DFT results

compound, symmetry, system, method, remark, result
Mo2Rh2Pt5, C2/m, "(100) surface, 4.1 Å film", r2SCAN+SOC, doubtful: it includes the strain energy of another functional's geometry, γ_surf 2.4 J/m2
HfPdZn₄, #123, "(101) surface, film 11.5 angstroms in thickness", r2SCAN, -, electronic density of states near the Fermi level (within about 0.2 eV) 0.501 states/eV per atom
ordered Sr₀.₅Ca₀.₅Te₂, #125, -, sX-LDA, -, calculated E_gap 0.5 eV
ordered Cd₀.₅Hg₀.₅S, #156, "(11-20) surface, film 8.3 angstroms in thickness", r2SCAN, -, VBM depth below vacuum 6.0 eV